compound  space group  case  functional  result
In2Ga3P2As3  Imm2  -3% uniaxial strain along [001]  PBEsol  maximum distance from Ga to its first-shell neighbors 2.457 Å; ⟨ε⊥⟩ 1.037 %
InGa₅N₄As₂  No. 8  -3% [010] uniaxial strain  PBEsol  maximum distance from Ga to its first-shell neighbors 2.052 Å; ⟨ε⊥⟩ 0.894 %
yttrium iridium gallium antimonide Y₃Ir₂Ga₂Sb₂  No. 12  +1.5% [001] uniaxial strain  PBEsol  maximum distance from Ga to its first-shell neighbors 2.524 Å; ⟨ε⊥⟩ -0.491 %
gallium aluminum nitride Ga₂AlN₃  No. 8  biaxially strained by -1.5% in the (001) plane  PBEsol  maximum distance from Ga to its first-shell neighbors 1.952 Å; lattice strain perpendicular to the (001) planes 1.130 %
In₃GaSb₂P₂  No. 35  under 4 GPa pressure  PBEsol  maximum distance from Ga to its first-shell neighbors 2.579 Å; volume change -6.091 %
ScGa2In3N6  C2/m  +1% uniaxial strain along [001]  r2SCAN  maximum distance from Ga to its first-shell neighbors 2.194 Å; ⟨ε⊥⟩ -0.248 %
Ga₃Al₃N₅As  No. 8  biaxially strained by -2% in the (010) plane  PBE  maximum distance from Ga to its first-shell neighbors 2.042 Å; lattice strain perpendicular to the (010) planes 1.579 %
ordered Sc₀.₆Ga₀.₄N  No. 12  biaxially strained by -0.75% in the (001) plane  PBEsol  maximum distance from Ga to its first-shell neighbors 2.235 Å; lattice strain perpendicular to the (001) planes 0.571 %
nickel gallium arsenide Ni₂GaAs  No. 26  -  PBEsol  maximum distance from Ga to its first-shell neighbors 2.516 Å
Sc-Mo-Ga compound ScMoGa₂  No. 25  biaxially strained by +1% in the (001) plane  PBEsol  maximum distance from Ga to its first-shell neighbors 3.152 Å; lattice strain perpendicular to the (001) planes -0.887 %
Pd-Ga compound Pd₇Ga₃  No. 12  biaxially strained by -1% in the (001) plane  r2SCAN  maximum distance from Ga to its first-shell neighbors 2.987 Å; lattice strain perpendicular to the (001) planes 1.227 %
InGaP2  Cm  at 2 GPa  PBEsol  maximum distance from Ga to its first-shell neighbors 2.367 Å; volume change -2.490 %
indium gallium aluminum oxide In₂GaAlO₆  No. 8  biaxially strained by +0.5% in the (100) plane  PBE  maximum distance from Ga to its first-shell neighbors 2.202 Å; lattice strain perpendicular to the (100) planes -0.503 %
In3GaAs4  Pmm2  -1% biaxial strain in the (001) plane  PBEsol  maximum distance from Ga to its first-shell neighbors 2.499 Å; lattice strain perpendicular to the (001) planes 1.071 %
Ga3Al3NAs5  Pmm2  +1.6% biaxial strain in the (001) plane  PBE  maximum distance from Ga to its first-shell neighbors 2.474 Å; lattice strain perpendicular to the (001) planes -1.510 %
ordered Ga₀.₇₅Al₀.₂₅As  No. 8  biaxially strained by +1% in the (001) plane  PBEsol  maximum distance from Ga to its first-shell neighbors 2.468 Å; lattice strain perpendicular to the (001) planes -0.743 %
indium gallium aluminum arsenide In₂GaAlAs₄  No. 25  -  PBEsol  maximum distance from Ga to its first-shell neighbors 2.491 Å
ordered Ga₀.₅Al₀.₅N  No. 8  biaxially strained by +1% in the (001) plane  PBE  maximum distance from Ga to its first-shell neighbors 1.996 Å; lattice strain perpendicular to the (001) planes -0.700 %
LiCo2GaO4  C2/m  at 16 GPa  PBEsol  maximum distance from Ga to its first-shell neighbors 2.000 Å; volume change -14.78 %
GaSb₃SeTe₅  No. 44  -  PBEsol  maximum distance from Ga to its first-shell neighbors 3.064 Å
Ga3AlN4  Pm  +1% biaxial strain in the (001) plane  PBEsol  maximum distance from Ga to its first-shell neighbors 1.975 Å; lattice strain perpendicular to the (001) planes -0.627 %
In₂GaPAs₂  No. 8  biaxially strained by -1% in the (001) plane  PBEsol  maximum distance from Ga to its first-shell neighbors 2.470 Å; lattice strain perpendicular to the (001) planes 0.867 %
ordered Ga₀.₅Al₁.₅O₃  No. 8  biaxially strained by +2% in the (100) plane  PBE  maximum distance from Ga to its first-shell neighbors 2.126 Å; lattice strain perpendicular to the (100) planes -2.160 %
gallium aluminum nitride GaAl₂N₃  No. 36  biaxially strained by -1.6% in the (001) plane  PBEsol  maximum distance from Ga to its first-shell neighbors 1.946 Å; lattice strain perpendicular to the (001) planes 0.849 %